| Compound | Space group | System | Theory | Remark | Result |
|---|---|---|---|---|---|
| ZnGa2Te2Se2 | P1 | - | r2SCAN+rVV10 and r2SCAN | signs depend on the cell's orientation | piezoelectric charge coefficient d11 1.5 pC/N; piezoelectric charge coefficient d12 -0.5 pC/N; piezoelectric charge coefficient d13 -0.5 pC/N; piezoelectric charge coefficient d14 -1.2 pC/N; piezoelectric charge coefficient d15 1.1 pC/N; piezoelectric charge coefficient d16 -0.2 pC/N |
| TiCu2Ag2S4 | I-42m, tetragonal | conduction electrons | r2SCAN with spin–orbit coupling | - | thermoelectric power at 600 K and a carrier density of 1e+18 cm⁻³ -766 uV/K; thermoelectric power at 600 K and a carrier density of 1e+19 cm⁻³ -568 uV/K; thermoelectric power at 600 K and a carrier density of 1e+20 cm⁻³ -371 uV/K; thermoelectric power at 600 K and a carrier density of 1e+21 cm⁻³ -188 uV/K |
| Ba3CaS4 | Cmmm | - | r2SCAN+rVV10 | - | average vibrational frequency of the barium atoms 93 cm⁻¹; average vibrational frequency of the calcium atoms 145 cm⁻¹; average vibrational frequency of the sulfur atoms 182 cm⁻¹ |
| Cu4HfTe4 | I-42m | - | r2SCAN with spin–orbit coupling | The undoped crystal's own electrons and holes change the coefficient by 10 μV/K or more up to 10¹⁸ per cm³ at 900 K, and the second set's often at heavier doping and lower temperature too. Those values hang on the gap, and on giving electrons and holes the same relaxation time. r2SCAN usually makes a gap too narrow. HSE06 gives these bands a gap of 1.88 eV | intrinsic σ/τ at 900 K 0.0033 ×10¹⁸ per Ω m s |